First-principles data

| compound | space group | system | theory | remark | result | expt. |
|---|---|---|---|---|---|---|
| NiFe | P4/nmm | +2% biaxial strain in the (110) plane | GGA-PBE | - | unit-cell edge length a 2.483 Å; cell length c 7.418 Å; mass per unit volume 8.328 g/cm3; avg. NN distance r_NN 2.483 Å; shortest Fe nearest-neighbour distance 2.483 Å; longest Fe–neighbour distance in the first coordination sphere 2.653 Å | unstrained NiFe (tetrataenite, P4/mmm): density 8.275 g/cm³ (calculated from cell) |
| ordered Mg0.5Zn0.5O | #31 | ε_[010] = +1%, uniaxial | PBE+D3(BJ) | - | atomic volume 12.5 A^3/atom | - |
| ordered Ba0.5Sr0.5TiO3 | #25 | - | rSCAN | doubtful: it includes the strain energy of another functional's geometry | relative energy E_rel (reference: Imm2 ordering) -3.060 meV per atom | - |
| Pt3Zn3Ga2 | #25 | - | r2SCAN meta-GGA | - | electronic density of states near the Fermi level (within about 0.2 eV) 0.395 states/eV per atom | - |
| B2 YAu | Pm-3m | - | rSCAN | - | electronic density of states near the Fermi level (within about 0.2 eV) 0.531 states/eV per atom; avg. Fermi velocity v_F 6.816 10⁵ m/s | - |
| ordered GaP0.5As0.5 | #115 | lattice fixed to that of In2PAs | GFN1-xTB (tight binding) | - | modulus of rigidity (Hill average) 25.43 GPa; VRH Young's modulus 58.39 GPa; elastic tensor component C11 63.72 GPa; elastic tensor component C12 6.87 GPa; elastic tensor component C13 12.78 GPa; elastic tensor component C33 56.59 GPa | - |
| SnP2 | #11 | - | PBE+D3(BJ) | - | formation energy per atom 0.05 eV per atom | - |
| Cu3TaAs2I2 | #35 | under biaxial strain of +0.75% in the (010) plane | GGA-PBE | - | electron effective mass m* 1.29 m_e | - |